DFT results

Al3Sc (Pm-3m), free-standing 1.42 nm thick (111) film, 6 atomic layers, 300 K, current along [1-21] by r2SCAN (remark: not checked against measurements) → ballistic conductance per width (Fermi level shifted by -0.2 eV) 8.65 G₀/nm, ballistic conductance per width (Fermi level shifted by -0.1 eV) 6.95 G₀/nm, ballistic conductance per width (Fermi level shifted by +0.1 eV) 7.05 G₀/nm, ballistic conductance per width (Fermi level shifted by +0.2 eV) 6.61 G₀/nm
a-SiC:H with 42 at.% H (modeled as Si40C44H60), reaction Si-H + NH3 → Si-NH2 + H2 of one molecule with one Si-H bond, at one 1.5 Å bond picked for a low product, with the attacked Si bonded to 1 H and 3 C, and the leaving H to 1 Si by PBE0-D3(BJ) on r2SCAN+rVV10 geometries (remark: the glass is a bond-switching model) → theoretical gap of the cell at Γ (before the molecule comes) 4.47 eV, theoretical gap of the cell at Γ (with the molecule beside it, before it reacts) 4.46 eV, theoretical gap of the cell at Γ (at the transition state) 4.31 eV, theoretical gap of the cell at Γ (in the product) 4.43 eV
amorphous InGaZnO4 (cooled at 3 K/ps), Ga atom (bonded to 4 O; 3.69 Å from the defect) at an O vacancy (charge 0; the missing O was bonded to 1 In, 1 Ga and 2 Zn; nearest metals Ga at 1.7 Å, Zn at 1.7 Å, In at 2.6 Å, Zn at 2.8 Å and Ga at 3.7 Å) by LAK on r2SCAN geometries (remark: such values missed their lab check; a learned potential made the glass) → quadrupole coupling C_Q of ⁷¹Ga 5.3 MHz
amorphous indium gallium oxide with an atomic In:Ga ratio of 1:1, O atom (bonded to 3 In and 1 Ga; 3.43 Å from the defect) at an O vacancy (charge +2; the missing O was bonded to 1 In and 2 Ga; nearest metals Ga at 1.9 Å, In at 2.5 Å, Ga at 2.7 Å, In at 3.4 Å and Ga at 3.5 Å) by r2SCAN (remark: not checked against measurements; a learned potential made the glass; includes a lasting rearrangement of the glass; without the cell's charged background, about 0.2 eV higher per unit of positive charge; with the core hole its sign may differ) → initial-state O 1s binding-energy shift (relative to its element's mean in the defect-free film) 0.49 eV, initial-state O 1s binding-energy shift (relative to the same atom without the defect) 0.30 eV